First-principles data

Calculations on RhPS (space group P213) with HSE yield a volume per atom of 14.8 Å^3/atom.